[HSE06 hybrid DFT] LaAu₃Al₃ (100) (Pmmn), film 8.8 angstroms in thickness: density of states within about 0.2 eV of the Fermi level = 0.357 states/eV per atom
[HSE06 hybrid DFT] FePtCu2 (P4mm), (110) surface, 9.5 Å film: density of states within about 0.2 eV of the Fermi level = 0.328 states/eV per atom, spin polarisation near the Fermi level = -22.24 %, largest spin moment on one atom = 3.482 μB
[optB86b-vdW] CrMnAl₂ (110) (P4mm), film 8.2 angstroms in thickness: density of states within about 0.2 eV of the Fermi level = 0.557 states/eV per atom
[HSE06 hybrid DFT] Nb₂PdSi₂ (100) (P4/mbm), film 9.6 angstroms in thickness: density of states within about 0.2 eV of the Fermi level = 0.550 states/eV per atom
[r2SCAN+rVV10] LaPdNiSb2 (P4/nmm), (100) surface, 9.1 Å film: density of states within about 0.2 eV of the Fermi level = 0.544 states/eV per atom
[vdW-DF-cx] AgP2F12 (P-1), sheet, 1 layer (remark: doubtful: the average over energy may be far from the value at the Fermi level itself, and can even change the other way): density of states within about 0.2 eV of the Fermi level = 0.379 states/eV per atom
[HSE06 hybrid DFT] RhAl₈ (100) (I4/mmm), film 4.2 angstroms in thickness (remark: doubtful): density of states within about 0.2 eV of the Fermi level = 0.371 states/eV per atom
[v2-sregTM] TaVRuAl (110) (F4̄3m), film 8.7 angstroms in thickness: density of states within about 0.2 eV of the Fermi level = 0.671 states/eV per atom, spin polarisation near the Fermi level = 31.63 %, largest spin moment on one atom = 2.033 μB
[r2SCAN meta-GGA] SrRhBi (P2₁/m): density of states within about 0.2 eV of the Fermi level = 0.440 states/eV per atom
[DFT (PBEsol)] Zr2AuAg (I4/mmm): density of states within about 0.2 eV of the Fermi level = 0.992 states/eV per atom, mean Fermi velocity = 5.203 10⁵ m/s, shear modulus (Hill average) = 37.16 GPa, Young's modulus (Hill average) = 101.8 GPa, elastic constant C11 = 154.2 GPa, elastic constant C12 = 99.89 GPa
[r2SCAN meta-GGA] ordered Ga₀.₅Al₀.₅As (112̄0) (P3̄m1), film 9.4 angstroms in thickness (remark: doubtful: the cell's symmetry or starting geometry may have kept it from a lower structure): density of states within about 0.2 eV of the Fermi level = 0.324 states/eV per atom
[DFT (PBEsol)] TiFe2Ga (Fm-3m), (110) surface, 4.1 Å film (remark: doubtful): density of states within about 0.2 eV of the Fermi level = 1.050 states/eV per atom, spin polarisation near the Fermi level = -62.58 %, largest spin moment on one atom = 1.609 μB
[DFT-LDA] In2AlAs3 (P-3m1), (10-10) surface, 6.8 Å film: density of states within about 0.2 eV of the Fermi level = 0.223 states/eV per atom
[DFT-LDA] Ti₃Pd₃Ge₂Si (P6̄2m): density of states within about 0.2 eV of the Fermi level = 0.541 states/eV per atom
[HSE06 hybrid DFT] CoPtNi₂Si₅ (P3m1): density of states within about 0.2 eV of the Fermi level = 0.279 states/eV per atom
[BEEF-vdW] Ti₂VIr₃ (P4/mmm): density of states within about 0.2 eV of the Fermi level = 1.160 states/eV per atom
[HSE06 hybrid DFT] AgZnGa (112̄0) (P3m1), film 5.8 angstroms in thickness (remark: doubtful): density of states within about 0.2 eV of the Fermi level = 0.312 states/eV per atom
[r2SCAN+D3(BJ)] Pd₃Se₄ (001) (C2/m), film 11.1 angstroms in thickness: density of states within about 0.2 eV of the Fermi level = 0.535 states/eV per atom
[WC] Ta₃Nb₄ (110) (I4/mmm), film 11.6 angstroms in thickness (remark: doubtful): density of states within about 0.2 eV of the Fermi level = 1.458 states/eV per atom
[DFT (PBEsol)] Zr3N2 (R-3c), (0001) surface, 7.8 Å film: density of states within about 0.2 eV of the Fermi level = 0.569 states/eV per atom
[HSEsol] LaAu₃As₂ (100) (P1̄), film 8.4 angstroms in thickness: density of states within about 0.2 eV of the Fermi level = 0.148 states/eV per atom
[DFT-LDA] LaNiRuGe₂ (100) (I4̄m2), film 6.1 angstroms in thickness: density of states within about 0.2 eV of the Fermi level = 0.550 states/eV per atom
[HSE06 hybrid DFT] Mo₂C (101̄0) (P3̄1m), film 4.5 angstroms in thickness: density of states within about 0.2 eV of the Fermi level = 0.708 states/eV per atom
[r2SCAN+SOC] TaV₂W₃ (P4/mmm): density of states within about 0.2 eV of the Fermi level = 0.801 states/eV per atom
[HSE06 hybrid DFT] TiTaMoIr, (110) film, about 9 Å thick, with Ni for the outermost Ir: density of states within about 0.2 eV of the Fermi level = 0.547 states/eV per atom
[r2SCAN meta-GGA] Ti₂Pt₂Pd (P4/mbm): density of states within about 0.2 eV of the Fermi level = 0.580 states/eV per atom
[r2SCAN meta-GGA] MoIr₂Al (110) (P4/mmm), film 6.0 angstroms in thickness: density of states within about 0.2 eV of the Fermi level = 0.868 states/eV per atom
[HSE06 hybrid DFT] Pd₃AgZn (001) (C2/m), film 14.1 angstroms in thickness: density of states within about 0.2 eV of the Fermi level = 0.242 states/eV per atom
[GAM] Ni₃Sn₂Sb₂ (010) (Cm), film 10.1 angstroms in thickness: density of states within about 0.2 eV of the Fermi level = 0.540 states/eV per atom
[vdW-DF3-opt1] ZrRh₃Ge₂ (101̄0) (P6₃/mmc), film 11.0 angstroms in thickness: density of states within about 0.2 eV of the Fermi level = 0.468 states/eV per atom
[WC] SrNi2In2 (C2/m), (110) surface, 11.4 Å film: density of states within about 0.2 eV of the Fermi level = 0.729 states/eV per atom
[DFT (PBEsol)] Pt₆Cu₅Sb, thin film exposing the (001) face, ~12 Å thick, indexed on the ordered crystal's axes, outermost Cu replaced by Ni: density of states within about 0.2 eV of the Fermi level = 0.894 states/eV per atom, spin polarisation near the Fermi level = -19.87 %, largest spin moment on one atom = 0.439 μB